{"compound": "ordered AlTa0.5Nb0.5O4", "space_group": "Imm2, #44", "method": "PBEsol", "m_e* [m_e]": 1.39}